DFT results

LAK with a full core hole on r2SCAN geometries gives an O atom (neighbours Ga at 1.83 Å (which has 4 O), Ga at 1.89 Å (4 O), In at 2.20 Å (6 O)) in reduced-density amorphous InGaZnO<sub>4</sub> (ρ = 5.53 g cm⁻³) (sample 5, generated by quenching, no defect introduced, smeared by 1 eV, energy axis anchored to the peak position measured for ZnO) (remark: not checked against measurements; a learned potential made the glass) a peak cross-section of the O K-edge absorption (the only peak) of 1.20 Mb.